First-principles data

## Nb2AuC [R-3m], Cu substituting for Au, 1 in 7
hybrid DFT (HSE06) results
substitution energy: 0.7 eV

## Cu₃FeSe₄ [No. 215], Ga on the Fe site, substitution level 1/4
PET-OMat-S (machine-learned potential) results
substitution energy: -0.1 eV

## Zn3V2O8 [Cmce], Te substituting for V, 1 in 4
optB86b-vdW results
remark: doubtful: it includes the strain energy of another functional's geometry
substitution energy: 6.3 eV

## Ti₅Nb₃C₂N₆ [No. 6], Sn on the Nb site (next to 1 C and 5 N), substitution level 1/6
hybrid DFT (HSE06) results
remark: doubtful: it includes the strain energy of another functional's geometry
substitution energy: 5.8 eV

## ordered In₀.₂₅Ga₀.₇₅Sb [No. 6], Sn on the Ga site (site 2 of 3), substitution level 1/12
MACE-MPA-0 (machine-learned potential) results
substitution energy: 0.4 eV

## Pd₂In [No. 62], Pt on the Pd site (site 1 of 2), substitution level 1/16
DFT (r2SCAN) results
substitution energy: 0.1 eV

## GeSi5C5Sn [Pm], Bi substituting for Sn, 1 in 4
PET-OMat-S (machine-learned potential) results
substitution energy: 2.4 eV

## ordered In₁.₅Ga₀.₅O₃ [No. 148], Si on the Ga site (site 1 of 2), substitution level 1/4
PET-OMat-S (machine-learned potential) results
substitution energy: -1.8 eV